{"compound": "free-standing (101) slab of polar orthorhombic (Pca21) HfO2 with 8 cation layers", "system": "polar c axis, coverage of 3 H2O per 36 Å² on each face", "method": "LDA on r2SCAN+rVV10 geometries", "remark": "not checked against measurements; includes the effect of the field from its faces' net charge; it may have no barrier to the lower form; only metastable", "excess energy per surface area (mean of both faces, relative to the crystal and free H2O at 0 K) [J/m²]": -0.195, "energy relative to the bulk monoclinic (P21/c) phase and free H2O at 0 K [meV per cation]": -6.9}
{"compound": "bare Si(100), with buckled dimers (p(2×2))", "system": "Si atom (in Cl5Si2; bonded to 3 Cl and Si) of reacted Si2Cl6 (split into Cl5Si2 (on Si) and Cl (on Si)), coverage 0.85 per nm²", "method": "HSE06 ΔSCF on r2SCAN+rVV10 geometries", "remark": "not checked against measurements; other products may be lower", "core-level Si 2p3/2 binding-energy shift (relative to Si bonded to 3 Cl and Si in gaseous Si2Cl6) [eV]": -1.32}
{"compound": "Ga–P hydrolysis (cluster: Ga(OH)2(H2O)-PH2, model for: GaP, reagent and solvent: water)", "system": "model with 6 extra explicit waters, bond hydrolysis in pure water", "method": "PBE0-D3(BJ)/SMD//B3LYP-D4", "remark": "this method missed its lab check; the change with temperature is unreliable; the metal has fewer neighbors than in many solids, so may react far more easily than its film; the metal may hold too few waters; ωB97M-V's barriers on metals are below measured ones", "log10 of the Eyring rate per bond in s⁻¹ (80 °C, in pure water)": 4.7, "log10 of the Eyring rate per bond in s⁻¹ (160 °C, in pure water)": 5.5}
{"compound": "decomposition of adsorbed CHC(CH)N to adsorbed CHCCH and adsorbed N on silicon-terminated CoSi2(111) with 16.1 preadsorbed silicon atoms per square nanometer", "system": "periodic surface cell of 1.12 square nanometres", "method": "rev-vdW-DF2", "C-N distance in the transition state (breaking bond) [Å]": 1.89, "magnitude of the transition state's imaginary frequency (rigid slab) [cm-1]": 608, "net Bader charge on the adsorbate in the transition state [e]": -3.27, "zero-point correction to the forward barrier [eV]": -0.07}
{"compound": "reaction MoCl5(g) + SiH3N(CH3)2(g) → Mo(N(CH3)2)Cl4(g) + SiH3Cl(g) (ligand exchange)", "method": "PW6B95-D3(BJ)//ωB97X-D3(BJ)", "remark": "not checked against measurements", "reaction enthalpy at 298 K [kJ/mol]": -79.5}
{"compound": "a shorted capacitor of polar (Pca21) ZrO2 (001) between Ta(110) electrodes", "system": "8 cation planes thick, bcc Ta strained to fit the film, abrupt single-domain model, polarization counted from cubic fluorite, planes counted from the interface that the polarization points away from", "method": "r2SCAN+rVV10", "remark": "not checked against measurements", "out-of-plane polar cation-anion offset in cation plane 2 [Å]": 0.29, "out-of-plane polar cation-anion offset in cation plane 3 [Å]": 0.30, "out-of-plane polar cation-anion offset in cation plane 4 [Å]": 0.31, "out-of-plane polar cation-anion offset in cation plane 5 [Å]": 0.31, "out-of-plane polar cation-anion offset in cation plane 6 [Å]": 0.32, "out-of-plane polar cation-anion offset in cation plane 7 [Å]": 0.33}
{"compound": "CH3N(CH2)CHCN(CH2)CH3(ads) → CH3N(CH2)CCHN(CH2)CH2(ads) + H(ads) on Ni-terminated δ-Ni2Si(100) (axes b < a < c)", "method": "rev-vdW-DF2", "remark": "the barrier may be too low, as DFT didn't follow the whole path", "C-H distance in the transition state (breaking bond) [Å]": 2.05, "magnitude of the transition state's imaginary frequency (rigid slab) [cm-1]": 96, "net Bader charge on the adsorbate in the transition state [e]": -0.66, "zero-point correction to the forward barrier [eV]": -0.15}
{"compound": "wurtzite BeO", "space_group": "P63mc", "system": "Mg on Be's site, charge -2, no free-carrier scattering, 1e20 defects/cm³, averaged over directions", "method": "HSE06 (partly with r2SCAN force constants) + T-matrix and Boltzmann transport", "remark": "the same calculation in r2SCAN missed its lab check on dopants that give free carriers; the defect's scattering is probably a little low", "lattice thermal conductivity at 200 K [W/(m K)]": 102, "lattice thermal conductivity at 400 K [W/(m K)]": 85.6, "lattice thermal conductivity at 600 K [W/(m K)]": 70.9}
{"compound": "gaseous Sc(NH2)2⁻", "system": "singlet, anion of: diamidoscandium", "method": "B2GP-PLYP-D3(BJ)//ωB97X-D3(BJ)", "electronic energy of the triplet relative to the singlet [eV]": 0.71}
{"compound": "native cobalt oxide, modelled as wurtzite CoO(0001) with 5.7 bridging OH/nm²", "system": "reaction MoF6 → MoF5* + F*, surface cell area 1.40 nm², p = 10 Pa", "method": "transition-state theory on optB88-vdW//r2SCAN+rVV10", "remark": "r2SCAN+rVV10 missed its lab check on sticking probabilities; a higher saddle may lie on the way; a lower path may exist; other bonds change too; the saddle may be that of another motion; this method nearly closes the oxide's gap", "log10 of the reaction probability per collision (250 °C)": 0.0}
{"compound": "Al(N(CH3)2)2Br adsorbed on Al-terminated Al3Ti(110)", "method": "r2SCAN+rVV10//rev-vdW-DF2", "remark": "the same calculation in rev-vdW-DF2 missed its lab check on binding energies", "harmonic free energy of adsorption at 10 Pa (200 °C) [eV]": -1.45, "harmonic free energy of adsorption at 10 Pa (300 °C) [eV]": -1.12, "harmonic free energy of adsorption at 10 Pa (400 °C) [eV]": -0.81}
{"compound": "surface reaction Ti(CH3CH(CH2)CH3)Cl3(ads) → TiCl3(ads) + CH3CH(CH2)CH3(ads) on Al-terminated γ-TiAl(110)", "method": "harmonic transition-state theory on r2SCAN+rVV10//rev-vdW-DF2", "remark": "the same calculation in rev-vdW-DF2 missed its lab check on barriers; the slab's lower magnetic state isn't used", "log10 of the forward rate constant in s⁻¹ (200 °C)": 7.0, "log10 of the forward rate constant in s⁻¹ (300 °C)": 8.2, "log10 of the forward rate constant in s⁻¹ (400 °C)": 9.0}
{"compound": "gas-phase dissociative ionization e⁻ + ZnCp → Zn + Cp⁺ + 2 e⁻", "method": "CCSD(T)//ωB97X-D3(BJ)", "remark": "not checked against measurements", "thermochemical threshold energy at 0 K [eV]": 9.33}
{"compound": "clean Ge(100)-p(2×2) with buckled dimers", "system": "S atom (bonded to H and C, and to Ge of the surface) of intact adsorbed EtSH, θ = 0.78 nm⁻²", "method": "r2SCAN ΔSCF on r2SCAN+rVV10 geometries", "remark": "its lab check passed, but had no case like this; less sure, as electrons probably drifted into a level that the hole pulls down", "core-level S 2p3/2 binding energy (from the vacuum level of the adsorbate-free surface, calibrated to one measured line) [eV]": 168.88}
{"compound": "gas-phase reaction BMe2(NEtMe) → BHMe2 + MeN=CHMe", "method": "PBE0-D3(BJ)", "magnitude of the transition state's imaginary frequency [cm-1]": 264, "C-H distance in the transition state (breaking bond) [Å]": 1.914, "B-N distance in the transition state (breaking bond) [Å]": 1.712, "B-H distance in the transition state (forming bond) [Å]": 1.265}
{"compound": "bare, unpassivated (110) RuAl", "system": "surface Ru atom (bonded to 6 Al and 4 Ru, and to C and Mg of the adsorbate; 0.2 Å above the adsorbate-free surface's top heavy atom; one of 2 alike) beside intact adsorbed MgCp2, θ = 1.00 nm⁻²", "method": "r2SCAN ΔSCF on r2SCAN+rVV10 geometries", "remark": "its lab check passed, but had no case like this; partly dissociated, with a bond stretched by over 18%; its calibration, in a metal, may not carry over; at best metastable, as a reacted form is lower", "core-level Ru 3d5/2 binding energy (from the Fermi level, calibrated to one measured line) [eV]": 278.81}
{"compound": "the reaction CH4* → CH3* + H* on Ni(111)", "method": "rev-vdW-DF2", "remark": "not checked against measurements", "reaction energy (each species adsorbed separately) [eV]": -0.14}
{"compound": "Zn-doped anatase TiO2 with 1 Zn substituting for Ti and 1 oxygen vacancy per 16 formula units", "system": "zero-stress geometry in Pm, lowest-energy atomic arrangement found, directions of the perfect anatase cell, taking a ≤ b", "method": "DFT (PBEsol)", "remark": "the same calculation in r2SCAN+rVV10 missed its lab check; the cell is polar, so this may be a frozen ferroelectric's response", "soft-mode frequency along a [cm-1]": 136, "soft-mode frequency along b [cm-1]": 122, "soft-mode frequency along c [cm-1]": 313, "soft-mode share of the ionic permittivity along a": 0.12, "soft-mode share of the ionic permittivity along b": 0.21, "soft-mode share of the ionic permittivity along c": 0.60}
{"compound": "bare (0001) surface of α-Al2O3", "system": "ordered monolayer of the sulfonic acid C8H18O3S (R-SO3H → RSO3* + H*, R = octyl, H* on a surface anion), 5.11 molecules per square nanometre, with 1 in the computational cell", "method": "BEEF-vdW on rev-vdW-DF2 geometries", "remark": "this kind of calculation missed its lab check; such changes were mostly too negative", "change in work function on coating (the step in the vacuum level, with no band bending) [eV]": -2.01}
{"compound": "reactant complex of the gas-phase oxidative addition RhCp(CO) + CH3OH → RhH(CH3O)Cp(CO)", "system": "spin multiplicity 1", "method": "r2SCAN-D4//ωB97X-D3(BJ)", "remark": "not checked against measurements", "enthalpy at 298 K relative to the separated reactants [kJ/mol]": -89.8}
{"compound": "perovskite-type BaTiO3", "system": "relaxed to zero stress, R3m symmetry, referred to the pseudocubic cell with a ≤ b ≤ c", "method": "DFT (PBEsol)", "remark": "not checked against measurements", "mean polar displacement of Ti along a [Å]": 0.101, "mean polar displacement of Ti along b [Å]": 0.101, "mean polar displacement of Ti along c [Å]": 0.103}
{"compound": "Si4O5N2 layer on the (001) surface of silicon", "system": "Si atom (bonded to 2 O at 1.64 to 1.65 Å and 2 Si at 2.37 to 2.41 Å; 2.9 Å from the defect's centre; 0.6 Å into the Si from the interface) at interstitial H (charge +1; 1.7 Å into the amorphous Si4O5N2 from the interface) in a stack", "method": "HSE06 ΔSCF", "remark": "atoms' shifts narrowly missed their lab check; one small model of the interface; the frozen core made Si's shifts 12% too large in test molecules", "core-level Si 2p binding-energy shift (relative to the same atom without the defect) [eV]": 0.55}
{"compound": "an interstitial O2 molecule in amorphous In-Ga-Zn oxide (In:Ga:Zn = 5:1:6)", "system": "at a site beside a void where it rests at charge 0 as a triplet O2 molecule, with O bonded to no metal, and O bonded to In at 2.60 Å", "method": "HSE06 hybrid DFT", "remark": "a learned potential made the glass; not checked against measurements, and a related check on crystals missed; one site in one model", "transition level below conduction band (0/-2) [eV]": 0.43, "transition level below conduction band (0/-1) [eV]": 0.66, "transition level below conduction band (-1/-2) [eV]": 0.19}
{"compound": "reaction GaHCl(g) + e⁻ → GaCl⁺(g) + H⁻(g) + e⁻", "method": "B2GP-PLYP-D3(BJ)//ωB97X-D3(BJ)", "remark": "not checked against measurements", "thermochemical threshold energy at 0 K [eV]": 10.24}